Task: estimate the transition-state theory on rev-vdW-DF2//r²SCAN+rVV10 (no better than guessing on published processes) result for the initial uptake of TiCl4 after the inhibitor bis(dimethylamino)dimethylsilane (100 Pa; a layer with a one-molecule gap in each cell wherever it stays) on bare TiN(100) versus amorphous SiO2 with 4.1 OH per nm² (precursor at 10 Pa) (remark: this method missed its lab check on sticking probabilities; first steps on ideal surfaces, not a film's selectivity; one patch of a glass that a learned potential made; the slab has a lower form; this approach missed its lab check on selectivity; uptake on SiO2 may be too high; uptake on TiN(100) may be too high).
Answer: base-10 logarithm of the TiN(100)-to-SiO2 uptake rate ratio at 150 °C 6.0 and base-10 logarithm of the TiN(100)-to-SiO2 uptake rate ratio at 250 °C 5.6